Task: estimate the transition-state theory on HSE06-D3(BJ)//r²SCAN+rVV10 result for the reaction O-WF5* + H → O-WF4* + HF (ligand's removal by a hydrogen atom; following O-H* + WF6 → O-WF5* + HF; the grafted W is bonded to one O of the surface) on (101)-oriented alpha-cristobalite SiO₂ with a silanol number of 4.9 OH/nm2 (all single silanols) (cell area 1.63 nm²) (remark: not checked against measurements).
Answer: common logarithm of the reaction rate in s⁻¹ per open site under 1 Torr of reactant gas at 100 °C -1.2, common logarithm of the reaction rate in s⁻¹ per open site under 1 Torr of reactant gas at 200 °C 0.2, common logarithm of the reaction rate in s⁻¹ per open site under 1 Torr of reactant gas at 300 °C 1.2 and common logarithm of the reaction rate in s⁻¹ per open site under 1 Torr of reactant gas at 400 °C 1.8

Task: estimate the transition-state theory on rev-vdW-DF2//r²SCAN+rVV10 result for the reaction GeH4(g) + H* → GeH3* + H2(g) (exchange with a surface group; the molecule's Ge atom gives one of its own H atoms to the leaving group, and takes the surface's) at a surface Si atom on H/Si(110) (1.25 nm² supercell) (remark: not checked against measurements).
Answer: common logarithm of the barrier-crossing frequency per free site, in s⁻¹, from the gas at 1 Torr and 400 °C -8.1, common logarithm of the barrier-crossing frequency per free site, in s⁻¹, from the gas at 1 Torr and 600 °C -4.9, common logarithm of the barrier-crossing frequency per free site, in s⁻¹, from the gas at 1 Torr and 800 °C -2.9 and common logarithm of the barrier-crossing frequency per free site, in s⁻¹, from the gas at 1 Torr and 1000 °C -1.5